Simulation summary

BiYbBr6 (space group R3) by DFT-HSE06 => sizes of the largest moments within atomic spheres (Yb) 0.98 μB
Sn2NiCa (space group P21/m) by DFT-r2SCAN => mean interband ε2 from 800 to 2500 nm 22